According to r2SCAN, Ti3NbRh2 [P4/mmm] has a bulk modulus of 179 GPa.
At the r2SCAN level, CaIrIn4 [Pmma] shows a bulk modulus of 72 GPa.